Au on Si's site next to N on Si's site in diamond cubic Si [Fd-3m] (charge -1, spin 1/2, about Cs symmetry) was studied in DD-PBE0 on HSE06 geometries, where its summed spin population Σρ(Au) equals 0.19 electrons, its summed spin population Σρ(N) equals 0.01 electrons and its summed spin population Σρ(Si) equals 0.80 electrons. a free-standing (100) slab of monoclinic (P21/c) Hf$_{0.5}$Zr$_{0.5}$O$_{2}$ with 6 cation layers (Hf/Zr in alternate layers, double-sided adsorption, 2 H$_{2}$O per side, cell area 27 Å²) was studied in r2SCAN+rVV10 (remark: this method missed its lab check), where its surface energy σ (mean of both faces, relative to the crystal and free H2O at 0 K) equals -0.1 J/m2 and its E$_{ads}$ per H$_{2}$O on the clean slab (negative if exothermic) equals -1.849 eV. Within r2SCAN+rVV10, a surface Si atom (bonded to O and 2 C, and to O of the adsorbate; 1.3 Å below the adsorbate-free surface's top heavy atom) beside reacted H2O2 (split into CH4O (with CH3 from the slab, with no bond to the surface) and OH (on Si)) on trimethylsilylated α-cristobalite SiO$_{2}$(101) (2.4 OSiMe3/nm², 2.4 OH/nm²) (adsorbed at a surface density of 0.61 × 10¹⁴ per cm²) (remark: one of several forms of this termination; other products may be lower) is found to have an interatomic distance between bonded Si and O atoms of 1.67 Å, a d$_{min}$(Si–C) of 1.85 Å, a longest Si–C bond length of 1.86 Å and an interatomic distance of the Si-O bond (substrate to adsorbate) of 1.62 Å. Within PBEsol (partly with r2SCAN force constants) + T-matrix and Boltzmann transport, V on C's site in 3C-SiC [F-43m] (charge +3, V relaxed off the site, like an interstitial beside a vacancy, no free-carrier scattering, 1e20 defects/cm³) (remark: the same calculation in r2SCAN missed its lab check on dopants that give free carriers) is found to have an average inverse relaxation time for phonon-defect scattering at 2 THz (mass term only) of 0.16 ns⁻¹, an average inverse relaxation time for phonon-defect scattering at 3 THz (mass term only) of 0.99 ns⁻¹, an average inverse relaxation time for phonon-defect scattering at 4 THz (mass term only) of 4.2 ns⁻¹, an average inverse relaxation time for phonon-defect scattering at 6 THz (mass term only) of 55 ns⁻¹, an average inverse relaxation time for phonon-defect scattering at 8 THz (mass term only) of 89 ns⁻¹ and an average inverse relaxation time for phonon-defect scattering at 12 THz (mass term only) of 42 ns⁻¹. the aqueous cleavage of the Si-H bond of Si(OSiH3)2(SiH3)-H (a cluster model of silicon's native oxide) by F⁻ (explicit solvation by 3 further H2O, 1 mol dm⁻³ etchant, by an associative mechanism) was studied in r2SCAN-D4/SMD//B3LYP-D4 (remark: this method missed its lab check; no saddle was found, so a constrained structure stands in for it), where its ΔG$_{TS1}$ relative to the sum of the isolated reactants (Si–F bond making, T = 25 °C) equals 48.3 kJ/mol. MoCl5 adsorbed on a full inhibitor layer of imidazole (bound by imidazole → C3H3N2* + ½ H2; 5.9 per nm²) on clean Mo(110) surface (1.54 nm² supercell) was studied in optB88-vdW//r2SCAN+rVV10 (remark: not checked against measurements; the adsorbed precursor is ionized, so this holds only at about one per cell), where its molecular adsorption energy (negative if bound) equals -3.60 eV. AlHF$_{2}$(a) → AlHF(a) + F(a) on IrAl(110)-Al/Ir was studied in optB88-vdW//rev-vdW-DF2 (remark: the same calculation in rev-vdW-DF2 missed its lab check; the saddle has no imaginary mode on a rigid slab), where its E$_{TS}$ relative to the gas-phase reactant equals -1.81 eV. Within r2SCAN-D4//ωB97X-D3(BJ), the gas-phase ion-pair formation e⁻ + SiF2(OSiMe3) → SiF2⁻ + OSiMe3⁺ (rearranged) + e⁻ (remark: not checked against measurements) is found to have a 0 K thermochemical limit for the reaction of 9.49 eV.